compound	symmetry	case	functional	conduction band minimum below the vacuum level [eV]
KAgBr₂(101̄0) surface	P3̄m1, no. 164	d_slab = 14.7 Å	r2SCAN	3.05
copper indium telluride (CuInTe₂)	I4̄2d, no. 122	(110) surface plane, d_slab = 8.7 Å	PBEsol	3.69